* bare W(110), reaction Hf(MeCp)2Me(OMe) → C14H19HfO* + H* (by C-H scission; Hf(MeCp)2Me(OMe) = methoxo(methyl)bis(methylcyclopentadienyl)hafnium) at a full inhibitor layer of butanethiol (bound by BuSH → C4H9S* + ½ H2; 6.1 per nm²), less one molecule per cell,, 1.48 nm² cell: rev-vdW-DF2//r²SCAN+rVV10 (remark: not checked against measurements; the reference layer relaxed to a lower form) ΔE_rxn (separated reactants → adsorbed products) 1.27 eV
* (2×1)-reconstructed Si(100) with each dimer capped by one OH and one H (OH groups all on the same side of the row), MoCl5 adsorbed on a full inhibitor layer of (dimethylamino)trimethylsilane (bound by SiMe3(NMe2) + H* → SiC3H9* + C2H7N; 3.4 per nm²), less one molecule per cell,, 1.18 nm² cell: r²SCAN+rVV10 (remark: an electron may have moved between the precursor and the surface) shortest distance from the molecule's Cl to the surface's H 2.10 Å, h(Mo) of the precursor above the uppermost heavy atom of the unperturbed layer 0.5 Å